First-principles data

Calculations on a germanium atom occupying an arsenic lattice site in Ti4N2AsSb (P-6m2) (site fraction 1/4) with GGA-PBEsol yield an electronic density of states near the Fermi level (within about 0.4 eV) of 0.554 states/eV per atom.

Calculations on the (001) facet of Nb8Fe (Fmmm) (13.6 Å thick) with r2SCAN+rVV10 yield a work function φ of 4.72 eV.

Calculations on CrCo5 (Cm) with vdW-DF2 (remark: doubtful: it includes the strain energy of another functional's geometry) yield an enthalpy of formation of 0.14 eV/atom.

With GGA-PBEsol, we obtain for Sr6PtBi2 (P-62m) a single-crystal elastic constant C33 of 52.22 GPa, a single-crystal elastic constant C44 of 17.32 GPa, a Poisson's ratio ν_H in the Hill approximation of 0.287, a longitudinal sound speed in the polycrystalline material of 2.955 km s⁻¹, a polycrystalline transverse sound velocity of 1.616 km s⁻¹ and a Debye temperature from elastic wave velocities of 163.7 K.

With GGA-PBEsol, we obtain for platinum on a lattice site in hcp Ti (site fraction 1/36) an electronic density of states near the Fermi level (within about 0.4 eV) of 1.312 states/eV per atom.

With HSE, we obtain for the (100) facet of SrYSe2F (P4/nmm) (8.1 Å thick) a calculated lowest direct bandgap of 1.608 eV.

Calculations on the (101) facet of Mg2Sc2Ir4B (I4/mmm) (9.4 Å thick) with r²SCAN yield a ⟨d_NN⟩ of 2.277 Å, an extent of the slab's atomic coordinates along the surface normal of 8.479 Å and a closest atom–atom distance of 2.055 Å.

With LDA, we obtain for the (10-10) facet of Na3Ba3PBi2 (P-62m) (21.7 Å thick) a valence band maximum below the vacuum level of 3.09 eV.

With HSE, we obtain for Sn2GeBr6 (P-31m) a calculated E_g of 2.67 eV.

Calculations on a gallium atom occupying a zinc lattice site (site 2 of 4) in Hg2Zn2S3Te (Pm) (site fraction 1/8) with LDA yield a substitution energy E_sub of 0.78 eV.

Calculations on Ga substituting for Al in CaCuAl (P31m) (1 in 9) with HSE12s yield an electronic density of states near the Fermi level (within about 0.4 eV) of 0.408 states/eV per atom.

With TASK, we obtain for a tantalum atom occupying a platinum lattice site in PtN2 (Pa-3) (site fraction 1/8) a calculated highest occupied to lowest unoccupied eigenvalue gap of 0.000 eV.

With optB88-vdW, we obtain for the (010) surface of Fe2P2O7 (C2/m) (12.0 Å film) a max. atomic spin moment m_s of 3.658 μB.

With GGA-PBEsol, we obtain for a neutral antimony-on-indium antisite defect (site 2 of 4) in In6AsSb5 (Amm2) (cell size N_atoms = 24) an average displacement of first-nearest-neighbor atoms away from the defect site of 0.051 Å and a maximum change in position of a host atom of 0.511 Å.

With GGA-PBEsol, we obtain for NiBi2 (Pa-3) an electronic density of states near the Fermi level (within about 0.4 eV) of 0.560 states/eV per atom.

With HSEsol, we obtain for a strontium atom occupying a barium lattice site (site 2 of 2) in BaGaGe (P6_3/mmc) (site fraction 1/12) an electronic density of states near the Fermi level (within about 0.4 eV) of 0.367 states/eV per atom.

Calculations on a neutral oxygen interstitial in HfMoPt4Si6 (Pm) (24-atom supercell, elemental reference states) with r²SCAN yield a defect formation energy of -1.72 eV.

Calculations on the (110) facet of Zn3In (Cmcm) (9.7 Å thick) with GGA-PBEsol yield a work function φ of 4.03 eV.

Calculations on the (100) facet of Ba3Al2Sn2 (Immm) (11.4 Å thick) with GGA-PBEsol yield a work function φ of 3.17 eV.

Calculations on the (100) facet of FePd2Cu (I4/mmm) (5.8 Å thick) with r²SCAN yield a magnetization M of 1.01 μB/atom.

With rSCAN, we obtain for Cs2AlH3F2 (Amm2) (remark: doubtful: it includes the strain energy of another functional's geometry) a mixing enthalpy with respect to P4/mmm Cs2AlF5 and P4/mmm Cs2AlH5 of 20.39 meV per atom.

Calculations on In3Ga3P4Sb2 (Cm) with r²SCAN yield a crystallographic density D_x of 4.978 g/cm^3, a ⟨d_NN⟩ of 2.463 Å, an a of 15.54 Å, a b lattice parameter of 4.149 Å, a lattice constant c of 9.923 Å and an angle β between the conventional lattice vectors a and c of 106.1 °.

Calculations on a neutral Si-on-C antisite (site 1 of 6) in Ta2NbSi3C6 (P3m1) (36-atom cell, from the pure elements) with r²SCAN yield a defect formation energy of 2.54 eV.

With GGA-PBEsol, we obtain for the (11-20) facet of Mg4Pd2GaAl (P-6m2) (8.8 Å thick) (remark: doubtful) an electronic density of states near the Fermi level (within about 0.2 eV) of 0.523 states/eV per atom.